Calculated properties

When dimethylbis(methylcyclopentadienyl)hafnium adsorbed on a full inhibitor layer of aniline (bound by aniline → C6H6N* + ½ H2; 2.7 per nm²), less one molecule per cell, on bare W(110) (1.48 nm² cell) is calculated with r2SCAN+rVV10, the shortest distance from the molecule's H to the surface's W is 2.82 Å, the height of the precursor's Hf above the undisturbed layer's top heavy atom is 2.7 Å and the net Bader charge of the adsorbed molecule is -0.06 e.